First-principles data

With PBEsol on r²SCAN geometries, we obtain for Zr migration by the vacancy mechanism in Ti2N (space group P42/mnm) (on Ti's site, paired with a vacancy of Ti) (remark: not checked against measurements) a solute–vacancy binding energy (positive = attractive) of 0.18 eV.

Calculations on vacancy-mediated yttrium diffusion in tantalum nitride (space group P$\bar{6}$2m) (on the Ta sublattice, in a pair with one Ta vacancy) with RPBE on r²SCAN geometries (remark: not checked against measurements; may not be converged with the cell's size) yield a solute–vacancy binding energy (positive = attractive) of -0.31 eV.

With optB86b-vdW on r²SCAN geometries, we obtain for Ti migration by the vacancy mechanism in Ta2C (space group P-3m1) (on Ta's site, paired with a vacancy of Ta) (remark: not checked against measurements) a solute–vacancy binding energy (positive = attractive) of 0.12 eV.

With r2SCAN, we obtain for vacancy-mediated chromium diffusion in AlSc (space group Pm$\bar{3}$m) (on the Sc sublattice, in a pair with one Sc vacancy) (remark: not checked against measurements) a solute–vacancy binding energy (positive = attractive) of 0.08 eV.